Calculated properties

[r2SCAN] Cl occupying Si sites at the coincidence-lattice interface of tetragonal MoSi2(110) against N-terminated TiN(111), substituting on the most compressed Si site, one solute atom per 0.71 nm², matched at 4:9 surface cells, rotated by 0.1°, TiN strained by 0.9% and 0.6% (remark: not checked against measurements; an idealized interface, with no sites tried inside the TiN; the solute relaxes over 1 Å off that site): segregation energy relative to a substitutional site in bulk MoSi2 (negative = favorable segregation) = -2.29 eV